First-principles data

According to PET-OMat-S (machine-learned potential), the potassium lithium niobium oxide KLiNb2O6 in R3m (+1.6% biaxial strain in the (0001) plane) has an energy relative to the unstrained cell of 3.252 meV/atom and a mean in-plane stress, positive in tension of 1.842 GPa.
At the PBEsol+U level, CdZnSSe in P3m1 (+2% biaxial strain in the (0001) plane) shows an energy relative to the unstrained cell of 5.439 meV/atom and a mean in-plane stress, positive in tension of 1.884 GPa.
According to PET-OMAD-S (machine-learned potential), Mg2GeSiN4 in P21 (+1% biaxial strain in the (010) plane, other dimensions held) has an energy relative to the unstrained cell of 2.881 meV/atom and a mean in-plane stress, positive in tension of 3.964 GPa.
According to PW91, MgScGaSnN4 in Pm (+3.6% biaxial strain in the (100) plane) has an energy relative to the unstrained cell of 23.10 meV/atom and a mean in-plane stress, positive in tension of 6.819 GPa.
At the PET-OMat-S (machine-learned potential) level, the tantalum niobium carbide Ta7NbC8 in C2/m (+2% biaxial strain in the (001) plane) shows an energy relative to the unstrained cell of 14.55 meV/atom and a mean in-plane stress, positive in tension of 10.28 GPa.
According to GFN1-xTB (tight binding), cooperite (platinum(II) sulfide) (-1% biaxial strain in the (001) plane) (remark: doubtful: it relaxed to a cell whose proportions differ from the given one's by over 8%) has an energy relative to the unstrained cell of 1.001 meV/atom and a mean in-plane stress, positive in tension of -0.829 GPa.
According to MACE-MPA-0 (machine-learned potential), the cobalt nickel silicide CoNi4Si10 in I4/m (+1% biaxial strain in the (001) plane) has an energy relative to the unstrained cell of 1.509 meV/atom and a mean in-plane stress, positive in tension of 1.803 GPa.
According to PET-MAD-S 1.6+D3(BJ) (machine-learned potential), WMoSe2Te2 in P3m1 (+2.25% biaxial strain in the (0001) plane) has an energy relative to the unstrained cell of 11.73 meV/atom and a mean in-plane stress, positive in tension of 3.564 GPa.